At the GFN1-xTB (tight binding) level, hexagonal WSSe in P-6m2 (-3% (0001) biaxial strain, out-of-plane dimension fixed) shows a hole effective mass mh* harmonically averaged over directions of 1.425 m_0, a strain energy of 23.41 meV/atom and an average of the two in-plane principal stresses (tension taken as positive) of -7.561 GPa.

At the PBE level, hexagonal ordered W0.5Mo0.5SeTe in P-6m2 shows a hole effective mass mh* harmonically averaged over directions of 0.615 m_0.

According to LAK, GeTiO4 in P312 (on the lattice of GeSiO4) has a hole effective mass mh* harmonically averaged over directions of 2.514 m_0.

According to PBEsol, orthorhombic Sn2BiTaO6 in Amm2 (remark: doubtful) has a hole effective mass mh* harmonically averaged over directions of 0.650 m_0.

According to r²SCAN, monoclinic AgHgBiS3 in Cc has a hole effective mass mh* harmonically averaged over directions of 0.808 m_0.

According to vdW-DF-cx, tetragonal PbTiO3 in P4mm (-3.6% biaxial strain in the (110) plane, other dimensions held) has a hole effective mass mh* harmonically averaged over directions of 0.489 m_0.

At the GLLB-SC level, TiSiC2 in P63mc shows a hole effective mass mh* harmonically averaged over directions of 0.922 m_0.

At the PBE level, Li4SrSe2I2 in P4/mmm (+1% uniaxial strain along [110]) shows a hole effective mass mh* harmonically averaged over directions of 0.691 m_0.

At the r²SCAN level, α-cristobalite silicon(IV) oxide in P41212 (+1.2% axial strain in the [100] direction) shows a hole effective mass mh* harmonically averaged over directions of 1.825 m_0, a strain energy of 0.094 meV/atom and a uniaxial stress (tension positive) of 0.660 GPa.

At the PBE+D3(BJ) level, SnSSe in C2/m (-0.5% uniaxial strain along [010]) (remark: doubtful: the k-points may have missed a band edge, or a crossing of bands) shows a hole effective mass mh* harmonically averaged over directions of 0.389 m_0.

According to PBE, monoclinic K4P3Cl3 in Cm (remark: doubtful) has a hole effective mass mh* harmonically averaged over directions of 4.956 m_0.

At the PBE level, orthorhombic ordered Ba0.5Sr0.5Hf0.5Zr0.5O3 in Pmmm (remark: doubtful) shows a hole effective mass mh* harmonically averaged over directions of 1.277 m_0.

According to r²SCAN, MgLaLuO4 in I4mm has a hole effective mass mh* harmonically averaged over directions of 2.058 m_0.

At the PBEsol level, monoclinic ordered ZnSe0.5Te0.5 in P2 shows a hole effective mass mh* harmonically averaged over directions of 0.114 m_0.

At the PBE level, monoclinic Sr2MgB2O6 in C2/m ((010) plane strained biaxially by -0.75%) (remark: doubtful) shows a hole effective mass mh* harmonically averaged over directions of 2.215 m_0.

At the GFN1-xTB (tight binding) level, rock-salt AgCl in Fm-3m (+0.5% biaxial strain in the (001) plane) shows a hole effective mass mh* harmonically averaged over directions of 0.962 m_0, a strain energy of 0.370 meV/atom and an average of the two in-plane principal stresses (tension taken as positive) of 0.567 GPa.